| Compound | Symmetry | System | Functional | Remark | Result |
|---|---|---|---|---|---|
| Pt5Cu | P4/mmm | - | HISS | - | electronic DOS in a window of about ±0.4 eV centered on the Fermi energy 0.885 states/eV per atom |
| rhombohedral Ti<sub>5</sub>Ga<sub>2</sub>N<sub>3</sub> | R-3m, no. 166 | Sn<sub>Ti</sub> (site 3 of 3), 20% Sn doping | PBEsol | - | electronic DOS in a window of about ±0.4 eV centered on the Fermi energy 0.389 states/eV per atom |
| full-Heusler TiNi<sub>2</sub>Sn | - | Hf<sub>Ti</sub>, substitution level 1/8 | PBEsol | - | electronic DOS in a window of about ±0.4 eV centered on the Fermi energy 0.646 states/eV per atom |
| ZrMnGe2 | P4/nmm | V substituting for Mn, 1 in 8 | PBEsol | doubtful | electronic DOS in a window of about ±0.4 eV centered on the Fermi energy 0.486 states/eV per atom; spin polarisation in the vicinity of the Fermi level 13.52 %; M<sub>tot</sub> per cell 13.13 Bohr magnetons; highest spin moment of any atom 2.181 Bohr magnetons |